Calculated properties

r²SCAN gives Te-site As (As_Te) (site 2 of 3) in Pb6SSe2Te3 [P1] (1 in 6) (remark: doubtful: it includes the strain energy of another functional's geometry) a ΔE_sub of 1.2 eV.